DFT results

crystal, space group, case, functional, remark, result
rock salt GaN with Zn on 8.33% of the cation sites and Ge on 8.33% of the cation sites, -, "stress-free, one quasi-random Ga40Zn4Ge4N48 cell", r2SCAN, not checked against measurements, a 4.224 Å
GaN, -, "In_{Ga}–V_{Ga} center, total spin moment of 1 μB in the -2 charge state and 0 μB in the -3 charge state", HSE06, such values missed their lab check, "PL FWHM (0 K, hole capture, initial charge -3) 0.34 eV"
In-As bond breaking by H2O in the water-solvated In(OH)₂(H₂O)-AsH₂ cluster model of InAs, -, "neat H₂O, hydrolytic route, 3 added explicit H₂O", ωB97M-V/SMD//B3LYP-D4, this method missed its lab check; includes the metal's uptake of water; the metal may hold too few waters, "Eel(TS2, In–As cleavage) − Eel(separated reactants) 0.9 kJ mol⁻¹; Eel(product complex) − Eel(separated reactants) -4.9 kJ mol⁻¹"
amorphous In-Ga-O with In:Ga = 2:1, -, "In atom (bonded to 6 O; 2.75 Å from the defect) at interstitial H (charge +1; as a hydroxyl; nearest metals In at 2.6 Å, In at 2.6 Å, In at 2.8 Å, Ga at 2.8 Å and Ga at 3.0 Å)", LAK on r2SCAN geometries, "such values missed their lab check, which had only other elements; a learned potential made the glass", ¹¹⁵In C_Q 180 MHz
"conversion of adsorbed Mo((CH₃)₃CN)2(N(CH₃)₂)2 into Mo((CH₃)₃CN)2(CH₃NCH₂)(N(CH₃)₂) and an H atom, both adsorbed, on molybdenum (110) precovered by 24.0 B atoms per square nanometre", -, supercell area of 1.75 nm², rev-vdW-DF2, "this method missed its lab check on clean surfaces' barriers; the search may have missed a lower arrangement of the layer; the products may have a lower form, or attract", reverse Ea relative to isolated adsorbed products 0.90 eV
one zirconium atom incorporated on the silicon sublattice in the outermost plane of the silicon-terminated (101̄2) face of TaSi₂, -, -, rev-vdW-DF2, -, Zr height above the topmost atoms of the clean surface 0.47 Å; distance of Zr from the ideal lattice position 0.74 Å; closest zirconium–silicon contact distance 2.65 Å; closest zirconium–tantalum contact distance 2.79 Å; atoms-in-molecules (AIM) charge of zirconium 0.84 e; largest shift in a host atom's position 0.19 Å
ordered Mg₀.₅Zn₀.₅O, No. 26, "Au_{Zn}, atomically ordered alloy", r2SCAN with HSE06 band edges, this method missed its lab check, highest stable charge state 2 e; minimum stable charge state -1 e
RhCl₃* → RhCl₂* + Cl* on Al/Rh-terminated RhAl(110) with 4.9 preadsorbed C₂H₅ per nm², -, supercell area of 1.01 nm², harmonic transition-state theory on optB88-vdW//rev-vdW-DF2, "the same calculation in rev-vdW-DF2 missed its lab check on clean surfaces' barriers; the layer rearranges into a higher form than its reference, and a lower one may exist; may be too fast, as any rise to the separated fragments isn't counted; further bonds break past the saddle", "log10(kf/s⁻¹) at 200 °C 9.9; log10(kf/s⁻¹) at 300 °C 10.6; log10(kf/s⁻¹) at 400 °C 11.0; log10(reaction probability per collision from the gas) at 300 °C, site blocking by the layer ignored 0.0"
lone Cr ad-atom on Ag(100), -, -, PBEsol, the same calculation in r2SCAN+rVV10 missed its lab check on barriers, minimum activation energy for surface diffusion by hopping 0.543 eV; adatom–substrate atom exchange barrier 0.661 eV
Pca2_1 Hf₀.₅Zr₀.₅O₂ (111) slab in vacuum (6 cation layers), -, "polar axis c, Hf and Zr in alternate planes, with 1 × (OH⁻ added on the positive face and H⁺ added on the negative face), doped with 2 N for O and 1 O vacancy per 45 Å² cell, dopants in the outermost cation layer at the polarization's negative face", PBEsol on r2SCAN+rVV10 geometries, not checked against measurements; includes a lasting rearrangement of the host, "N solution energy E_sol (NH₃ as source, H₂O as by-product) 2.214 eV per N"
amorphous InGaZnO_x (In/Ga/Zn molar ratio 1/3/6), -, "Ga atom (bonded to 4 O at 1.83 to 1.91 Å) (the lower in coupling of 2 such), sample 5, generated by quenching, no defect introduced", r2SCAN, such values missed their lab check; a learned potential made the glass, quadrupole interaction constant C_Q of the ⁷¹Ga nucleus 11.1 MHz; asymmetry parameter η of the electric field gradient tensor 0.63
Cl on O's site in amorphous In-Ga oxide (In:Ga = 1:1), -, "at an O site originally bonded to Ga at 1.83 Å, In at 2.11 Å, In at 2.16 Å", DD-PBE0, a learned potential made the glass; not checked against measurements; one site in one model, "Fermi level, counted upwards from the conduction band minimum, at which the ion takes two electrons and parts into a neutral O vacancy and a distant ion (charge +1) 0.42 eV"
adsorbate-free rutile-type SnO₂(110), -, "ordered monolayer of the phosphonic acid C6H2F5O3P (R-PO(OH)2 → RPO3H* + H*, R = pentafluorophenyl, H* on a surface anion), molecules packed at 2.33 per nm², 1 to a cell", rev-vdW-DF2, "this kind of calculation missed its lab check; sensitive to the slab's thickness; protons moved, so the layer isn't quite the equation's product", "height of the monolayer's topmost atom above that of the uncoated surface, excluding hydrogen atoms 6.0 Å"
amorphous In-Ga-Zn oxide (In:Ga:Zn = 3:1:1), -, "Zn atom (bonded to 4 O; to 5 O without the defect; 3.97 Å from the defect) at an O vacancy holding two H (charge +2; as one H on metal and a hydroxyl; the missing O was bonded to 2 In and 1 Ga; nearest metals Ga at 1.7 Å, In at 2.3 Å, In at 2.9 Å, In at 3.3 Å and Zn at 3.4 Å)", LAK on r2SCAN geometries, such values missed their lab check; a learned potential made the glass; includes a lasting rearrangement of the glass, ⁶⁷Zn C_Q -22.1 MHz
"loss of one H atom from adsorbed H₂O to the Ru(0001) surface, leaving OH* and H*, at a CH₂CHCHCH₂ precoverage of 2.0 per nm²", -, supercell area of 1.02 nm², harmonic transition-state theory on rev-vdW-DF2, this method missed its lab check on clean surfaces' barriers, log10(kf/s⁻¹) at 200 °C 7.7; log10(kf/s⁻¹) at 300 °C 8.6; log10(kf/s⁻¹) at 400 °C 9.1; base-10 logarithm of the per-site reverse rate constant in s⁻¹ at 300 °C and unit coverages 3.4
OH-terminated α-cristobalite SiO₂(101) with 4.9 single Si-OH groups per nm², -, "band of the umbrella of CH3 bonded to Si (3 modes per cell) at the reacting site after the step Hf-O-H* + SiMe3(NMe2) → Hf-O-SiMe3* + HNMe2 (earlier: HfCl4 binds at O-H and loses Cl as HCl, then H2O replaces the grafted group's Cl with OH, releasing HCl (three times)), 1.6 nm² surface cell", r2SCAN+rVV10, not checked against measurements; the product may have lower forms, IR intensity per cell with the field normal to the surface 48 km/mol
second intermediate in the aqueous cleavage of the Zr-O bond of Zr(OH)3-OZr(OH)3 (a cluster model of ZrO2) by acetic acid, -, "3 further explicit waters, etchant at 1 mol/L, a path on which the metal first binds the new group; at this point: with the bond whole and a new group other than water on the metal", B3LYP-D4/C-PCM, -, internuclear distance of the scissile Zr–O bond to the leaving group 2.461 Å
solid Ga2(C12H27O4Si)2(Me)4 (C12H27O4Si has SMILES CC(C)(C)O[Si]([O-])(OC(C)(C)C)OC(C)(C)C), -, "molecular crystal, space group Pnn2, 2 formula units per primitive cell, hypothetical packing copied from the Al analogue", rev-vdW-DF2, -, "crystal density 1.249 g/cm^3; minimum lattice parameter, min(a, b, c) 9.220 Å; middle lattice constant 14.330 Å; longest cell axis length 14.625 Å"
amorphous Ga₂O₃, -, "O atom (bonded to 3 Ga; 2.65 Å from the defect) at interstitial H (charge -1; as H on metal; nearest metals Ga at 1.6 Å, Ga at 2.5 Å, Ga at 3.0 Å, Ga at 3.2 Å and Ga at 3.3 Å)", r2SCAN, such values missed their lab check; a learned potential made the glass; usually not the lowest form at this charge; includes a lasting rearrangement of the glass, ¹⁷O quadrupolar coupling constant C_Q 4.95 MHz; asymmetry parameter η of the electric field gradient tensor 0.58
reactant complex (RC) of the protolysis Hf(NH₂)₂F₂(g) + NH₃(g) → Hf(NH₂)₃F(g) + HF(g), -, spin singlet, r2SCAN-D4//ωB97X-D3(BJ), not checked against measurements, H − H(separated reactants) at 298 K -77.1 kJ mol⁻¹
o-HfO₂, No. 29, "Sr_{Hf}–Y_{Hf} center, lowest-energy configuration for each charge state", HSE06, the pair may not be bound; its two charges lie on unlike sites or axes; not checked against measurements, thermodynamic transition level ε(-1/-3) relative to the valence band maximum at a hydrostatic volumetric strain of -1.5% 1.480 eV; thermodynamic transition level ε(-1/-3) relative to the valence band maximum at a hydrostatic volumetric strain of +1.5% 1.415 eV; (-1/-3) charge transition level above the VBM at -2% biaxial strain in the (001) plane 1.515 eV; (-1/-3) charge transition level above the VBM at +2% biaxial strain in the (001) plane 1.362 eV; (-1/-3) charge transition level above the VBM at -1% strain under uniaxial stress along [100] 1.419 eV; (-1/-3) charge transition level above the VBM at +1% strain under uniaxial stress along [100] 1.470 eV
the reaction Cu(dmap)2* → Cu(CH3N(CH3)CH2C(CH3)O)(dmap)* + H* on Al-terminated θ-CuAl2(001) precovered with 2.7 CH3CH(CH2)CH3 per nm², -, "1.83 nm² cell, dmap: 1-dimethylamino-2-propoxide", RPBE//rev-vdW-DF2, "the surface itself rearranges; the layer rearranges into a higher form than its reference, and a lower one may exist; the search may have missed a lower arrangement of the layer", reaction barrier measured from the adsorbed reactant 1.36 eV
"hydroxylated bixbyite In2O3(111), with 3.4 bridging OH per nm²", -, "etch step *In + *OH + HCl(g) + H2O(g) → *In-Cl + H2O(g) + H2O(g) (HCl turning OH into H2O, with H2O as the proton's relay), 1.78 nm² cell", r2SCAN+rVV10, -, "highest occupied level of the slab relative to the vacuum level before reaction -5.77 eV; vacuum-aligned LUMO level of the starting slab -4.04 eV; highest occupied orbital energy ε_HOMO of the slab relative to E_vac (post-step, any volatile product removed) -6.11 eV; lowest unoccupied energy level of the slab relative to vacuum after the reaction step and removal of any gaseous product -4.36 eV"
an O vacancy with added N near the interface of amorphous HfO2 on amorphous SiO2 (model 2), -, 0.3 Å into the amorphous HfO2 from interface 1, HSE06, one site in one model; the passivant doesn't stay bonded at the defect; its depth differs with its charge, "net spin moment of the cell at charge +5 0.00 μ_B; d(N–O), shortest bond of the N atom, q = +5 1.091 Å; Q(N) from IAO analysis, charge state +5 0.35 e"